compound  system  method  remark  energy relative to AbC AccA stacking [meV per unit cell]  vertical distance between the nearest atomic planes of adjacent layers [Å]  ΔV (top vacuum − bottom vacuum) [mV]
bilayer of GaSe-type Ga2SSe (Se-Ga-Ga-S from the bottom) on SnS2 with its upper layer shifted 5/6 of the cell's long diagonal from AbC CbbC stacking  sites lettered from the bottom, anions in capitals, strained to a common lattice, AbC AccA is at 1/3  r²SCAN+rVV10  not checked against measurements  45.06  3.582  -200.6
bilayer of GaSe-type GaInSe2 (Se-In-Ga-Se from the bottom) on SnSe2 with its upper layer shifted 5/12 of the cell's long diagonal from AbC CbbC stacking  sites lettered from the bottom, anions in capitals, strained to a common lattice, AbC AccA is at 1/3  r²SCAN+rVV10  not checked against measurements  9.72  3.231  321.4